Within r2SCAN meta-GGA, vacancy-mediated B diffusion on the C sublattice in diamond (C) (path: the lowest for long-range travel, charge -2) (remark: the pair may not be bound; this method missed its lab check) is found to have a migration barrier at a hydrostatic volumetric strain of -1.5% of 3.533 eV, a migration barrier at a hydrostatic volumetric strain of +1.5% of 3.555 eV, a minimum hopping barrier among orientations at ε_biaxial = -2% in the (001) plane of 3.660 eV, a diffusion barrier for the most favourable orientation under uniaxial [110] loading, strain -1% of 3.531 eV and a diffusion barrier for the most favourable orientation under uniaxial [110] loading, strain +1% of 3.524 eV.